Simulation summary

underdense amorphous InGaZnO$_4$ of density 4.75 g/cm³, O atom (neighbours Ga at 1.83 Å (which has 4 O), Zn at 1.86 Å (3 O), Ga at 1.92 Å (3 O); 2.27 Å from the defect) at an O vacancy (charge 0; the missing O was bonded to 1 In, 1 Ga and 1 Zn; nearest metals Ga at 1.5 Å, In at 1.9 Å, Zn at 2.2 Å, Ga at 3.3 Å and Ga at 3.4 Å); r2SCAN with a full core hole (remark: such values missed their lab check; a learned potential made the glass); shift of the onset of the O K-edge absorption (relative to the same atom without the defect) 0.09 eV; shift of the centroid of the O K-edge absorption (relative to the same atom without the defect) 0.17 eV
amorphous SiO$_2$ surface bearing 4.1 OH per square nanometer, etch step (*O)Si(OH)3 + H2O(g) → *OH + Si(OH)4(g) (H2O breaking the last Si-O back bond; once the site has reacted with 2 H2O), Si center with Si-O distances of 1.61, 1.61, 1.63 and 1.65 Å before reaction, 1.63 Å bond cleaved, 1.45 nm² simulation cell; HSE06-D3(BJ)//r2SCAN+rVV10 (remark: not checked against measurements; one patch of a glass that a learned potential made; one site of one small amorphous model; the surface is metastable, as it has a lower form); adsorption energy before reaction (negative if bound) -0.67 eV; reaction energy (from the separated reactants to the separated products) 0.98 eV; reaction energy (from the separated reactants to the separated products, at the best site found) 0.75 eV; reaction energy (from the separated reactants to the adsorbed products, before desorption) -0.44 eV
Mo (space group Im-3m, No. 229), Mo-vacancy-assisted migration of Mo-site Al, path: the lowest for long-range travel; PBEsol (remark: a rival form or path lies close; this method missed its lab check); migration barrier at a hydrostatic volume change of -1.5% 1.420 eV; migration barrier at a hydrostatic volume change of +1.5% 1.442 eV; migration barrier at -2% biaxial strain in the (110) plane in the most favourable orientation 1.312 eV; migration barrier at +2% biaxial strain in the (110) plane in the most favourable orientation 1.332 eV; migration barrier at -1% strain under uniaxial stress along [100] in the most favourable orientation 1.408 eV; migration barrier at +1% strain under uniaxial stress along [100] in the most favourable orientation 1.407 eV
first transition state in the aqueous cleavage of the In-O bond of [In(OH)3-OSi(OH)3]⁻ (a cluster model of a silicate of In) by HF2⁻, 3 further explicit waters, etchant at 1 mol/L, a path on which the metal first binds the new group; at this point: In-F forms; B3LYP-D4/C-PCM (remark: continuum solvation is poor at so high a charge); In-O distance (bond to the leaving group) 2.069 Å; magnitude of the imaginary frequency 97 cm-1; In-F distance (forming bond) 2.809 Å; angle between the forming bond and the bond to the leaving group 84 degrees
free-standing ZrO$_2$ slab (parent phase: tetragonal P42/nmc, orientation: (112), cation layers: 8), planes indexed using lattice constants 3.6, 3.6, 5.2 Å, after adsorption of 4 H$_2$O on each face of the 37 Å² cell; LDA on r2SCAN+rVV10 geometries (remark: the same calculation in r2SCAN+rVV10 missed its lab check; it may have no barrier to the lower form; only metastable); surface energy (mean of both faces, relative to the crystal and free H2O at 0 K) -1.09 J/m2; energy change from the bare film (per H2O taken up, negative if favorable) -1.664 eV
pristine RuAl (110) facet, Cl atom (in Cl4W; bonded to W, and to Ru of the surface) of reacted WCl6 (split into Cl4W (on Al and Ru) and 2 × Cl (on Al and Ru)), coverage = 1.00/nm2; RPBE ΔSCF on r2SCAN+rVV10 geometries (remark: not checked against measurements; other products may be lower); core-level Cl 2p3/2 binding-energy shift (relative to Cl bonded to W in gaseous WCl6, after adding the adsorbate-free surface's work function) -2.20 eV
single Fe atom on suspended h-BN monolayer containing one Stone-Wales (5-7-7-5) defect, at the saddle point for penetration through the sheet; r2SCAN+rVV10 (remark: the atom heals the defect); height above the sheet's mid-plane -1.81 Å; Bader charge of Fe 0.41 e; Hirshfeld moment of Fe 3.94 μB; net spin moment 4 μB; shortest Fe-N distance 2.00 Å; shortest Fe-B distance 2.10 Å
antiparallel bilayer of WSe2 in AbA BaB stacking, stacking sequence read from the bottom up, capital letters denote anions; rev-vdW-DF2 with spin-orbit coupling (remark: not checked against measurements); calculated band gap 1.14 eV